{"compound": "As1 Ge1 P1 Zn1 (11-20) surface", "space_group": "R3m", "system": "8.0 Å thick layer", "method": "DFT (PBE)", "electron affinity [eV]": 4.7}
{"compound": "yellow-phase CsPbI₃ (010) surface", "system": "7.1 Å thick layer", "method": "r2SCAN meta-GGA", "electron affinity [eV]": 3.3}
{"compound": "tetragonal ZrO₂ (100) surface", "system": "7.2 Å thick layer", "method": "DFT (PBE)", "electron affinity [eV]": 2.4, "experimental value": "ZrO2 (phase not stated): electron affinity = 2.4 eV"}
{"compound": "Ga3AlAs4", "space_group": "P3m1", "system": "Sn substituting for Al, 1 in 4", "method": "DFT (PBE)", "substitution energy [eV]": 1.4}
{"compound": "S1 Se1 Sn2", "space_group": "Pmc2₁", "system": "2D sheet, 1L", "method": "DFT-LDA", "calculated band gap [eV]": 1.1}
{"compound": "In3 P2 Sb1", "space_group": "Imm2", "method": "r2SCAN meta-GGA", "volume [Å³ per atom]": 29}
{"compound": "B2 In1 P3", "space_group": "R3", "system": "Sn_B defect (4-fold site), with 12.5% tin", "method": "DFT (PBE)", "lattice constant a [Å]": 6.233, "lattice constant c [Å]": 18.65, "mean distance from the doped site to its 4 nearest neighbours [Å]": 2.586, "change in volume per atom [%]": 7.777}
{"compound": "N1 Zr2 (001) surface", "space_group": "P4₂/mnm", "system": "4.9 Å thick layer", "method": "DFT (PBE)", "density of states within about 0.2 eV of the Fermi level [states/eV per atom]": 0.949}